Calculated properties

- Sc2MoO6 (P42/mnm): hybrid DFT (HSE06) net spin moment 0.00 Bohr magnetons per atom
- MgCd3S4 (Pmn2_1, orthorhombic): hybrid DFT (HSE06) net spin moment 0.00 Bohr magnetons per atom
- Pd3Ag5 (Cmmm, orthorhombic): rev-vdW-DF2 net spin moment 0.00 Bohr magnetons per atom
- SrHfTeO6 (P312, trigonal): DFT (r2SCAN) net spin moment 0.00 Bohr magnetons per atom
- BaZnV2O7 (P2_1/c, monoclinic): r2SCAN+U net spin moment 0.00 Bohr magnetons per atom
- MgAg5Al2 (Fmm2, orthorhombic): DFT (r2SCAN) net spin moment 0.00 Bohr magnetons per atom
- NaLiSe (Pnma, orthorhombic): r2SCAN+rVV10 net spin moment 0.00 Bohr magnetons per atom
- Ni3MnO6 (Cmmm, orthorhombic): r2SCAN+U net spin moment 0.50 Bohr magnetons per atom
- MnRh4 (I4/m, tetragonal): DFT (r2SCAN) net spin moment 0.00 Bohr magnetons per atom
- NaGaGe2O6 pyroxene: hybrid DFT (HSE06) net spin moment 0.00 Bohr magnetons per atom
- Ba7W4O19 (C2/m, monoclinic): hybrid DFT (HSE06) net spin moment 0.00 Bohr magnetons per atom
- CdAl4As4Se (Imm2, orthorhombic): DFT (r2SCAN) net spin moment 0.00 Bohr magnetons per atom